Si(110) covered with hydrogen except at the reacting site, band of the Si-H stretch of SiH bonded to Ge and two Si (one mode per cell) at the reacting site after the step SiH2Cl2(g) → SiHCl2* + H* (at two bonded surface atoms (bare Ge and bare Ge)), 1.3 nm² cell by PBEsol (remark: the product may have lower forms) => harmonic frequency 2096 cm-1